First-principles data

With r²SCAN+U, we obtain for Rb2GaCrCl6 (space group Fm-3m) an average volume per atom of 27.2 A^3/atom.